Computed values

* PdGe (space group P213), at 10 GPa: r²SCAN lowest zone-centre optic mode frequency (negative when imaginary) 67.26 1/cm
* CGe2Si5 (space group I-42m), +1.5% shear strain between [110] and [001]: HSE06 lowest zone-centre optic mode frequency (negative when imaginary) 155.4 1/cm
* LiO6ScSn2 (space group R3, no. 146), uniaxial [0001] strain of +1.2%: PET-OMat-S (machine-learned potential) lowest zone-centre optic mode frequency (negative when imaginary) 144.5 1/cm
* LaAgMo2O8 (space group I-4), at 20 GPa: r²SCAN lowest zone-centre optic mode frequency (negative when imaginary) 74.16 1/cm, direction-averaged optical dielectric constant 5.589, polarization-averaged long-wavelength refractive index 2.364, linear birefringence (e-ray index minus o-ray index) -0.075
* Al2TeSe (space group P-6m2): rVV10 lowest zone-centre optic mode frequency (negative when imaginary) 20.54 1/cm
* BaPtZn (space group P63/mmc, no. 194): PET-OMat-S (machine-learned potential) lowest zone-centre optic mode frequency (negative when imaginary) 45.05 1/cm
* Ca6O8Zr (space group Fm-3m, no. 225): PET-OMat-S (machine-learned potential) lowest zone-centre optic mode frequency (negative when imaginary) 112.2 1/cm, orientation-averaged phonon thermal conductivity at 300 K 5.805 W/(m K), average κL at 300 K (isotopically pure) 5.858 W/(m K)
* Al2Co4InMn (space group Pmmm, no. 47): r²SCAN (remark: doubtful) lowest zone-centre optic mode frequency (negative when imaginary) 97.03 1/cm
* InAl3PSb3 (space group R3m), -3% uniaxial strain along [11-20], other dimensions held: PBEsol lowest zone-centre optic mode frequency (negative when imaginary) 36.84 1/cm
* GeIn2Te4 (space group R3m, no. 160): r²SCAN+rVV10 lowest zone-centre optic mode frequency (negative when imaginary) 30.77 1/cm
* Hg2Li2PSb (space group R3m, no. 160), uniaxial [1-100] strain of -1.5%: r²SCAN lowest zone-centre optic mode frequency (negative when imaginary) 27.83 1/cm
* Be3Se4Zn (space group P-43m, no. 215): r²SCAN lowest zone-centre optic mode frequency (negative when imaginary) 107.1 1/cm